First-principles data

formula	symmetry	case	theory	remark	formation energy [eV]
Ti3Bi	Pm-3n	neutral Ti vacancy, 32-atom cell, Ti-rich	SG4	doubtful: it includes the strain energy of another functional's geometry	1.4
TiTa3V8	No. 156	neutral vacant vanadium site (site 1 of 4), 36 atoms per supercell, pure elements as reference	DFT (r2SCAN)	-	2.6
Ta2Ir2Au	No. 127	neutral vacant Au site, 30 atoms per supercell, pure elements as reference	DFT (LDA)	doubtful: it includes the strain energy of another functional's geometry	2.6
LuAlO3	No. 74	neutral vacant Lu site, 40 atoms per supercell, pure elements as reference	MACE-MPA-0 (machine-learned potential)	-	11.5
Mo2CoNi	P4/mmm	neutral Mo vacancy, 32-atom cell, from the pure elements	DFT (r2SCAN)	-	2.5
Lu2GeSiO7	Cm	neutral Cu interstitial, 33-atom cell, from the pure elements	BEEF-vdW	doubtful: it includes the strain energy of another functional's geometry	4.1
W2Mo2Ir3Pt	Pmm2	neutral W vacancy, 32-atom cell, from the pure elements	SevenNet-l3i5 (machine-learned potential)	-	1.7
Ti3CoAl8	No. 10	neutral vacant Ti site (next to 12 Al), 24 atoms per supercell, pure elements as reference	SevenNet-0 (machine-learned potential)	-	2.2